HSE06 gives polar orthorhombic (Pca21) ZrO2 with Sc on 3.12% of the cation sites and H on 1.56% of the anion sites (stress-free, one quasi-random Zr31ScO63H cell, single domain, axis 1 the long one and 3 along the polarization as counted from fluorite) (remark: not checked against measurements) a 33 component of the piezoelectric strain tensor d of -1.5 pm/V, a 31 component of the piezoelectric strain tensor d of -4.1 pm/V, a 32 component of the piezoelectric strain tensor d of -2.5 pm/V, a 15 component of the piezoelectric strain tensor d of -3.9 pm/V, a 24 component of the piezoelectric strain tensor d of 6.9 pm/V and a thin-film piezoelectric coefficient d33,f along c, substrate-clamped of -3.32 pm/V.

r²SCAN+rVV10 predicts that Se-for-anion substituted Pca21 HfO2, 1.56% of the anion sites (stress-free, Hf32O63Se cell, single domain, axis 1 the long one and 3 along the polarization as counted from fluorite) (remark: not checked against measurements) has a 33 component of the piezoelectric strain tensor d of -2.3 pm/V, a 31 component of the piezoelectric strain tensor d of -2.5 pm/V, a 32 component of the piezoelectric strain tensor d of -2.0 pm/V, a 15 component of the piezoelectric strain tensor d of -2.5 pm/V, a 24 component of the piezoelectric strain tensor d of 7.2 pm/V and a thin-film piezoelectric coefficient d33,f along c, substrate-clamped of -3.74 pm/V.